Calculated properties

At the LAK ΔSCF on r2SCAN geometries level, a Zn atom (with a share of the trapped electrons; neighbours O at 1.93, 1.97 and 2.09 Å; nearest metal Ga at 2.51 Å; 1.72 Å from the defect) at an O vacancy (charge 0; the missing O was bonded to 1 In, 1 Ga and 1 Zn; nearest metals Ga at 1.5 Å, Zn at 1.7 Å, In at 2.3 Å, Zn at 3.0 Å and Zn at 3.2 Å) in amorphous InGaZnO4 of low density (5.24 g/cm³) (remark: not checked against measurements; a learned potential made the glass; the structure isn't a minimum in HSE06) shows a Zn 2p binding energy relative to the average for zinc in the defect-free film of -0.42 eV.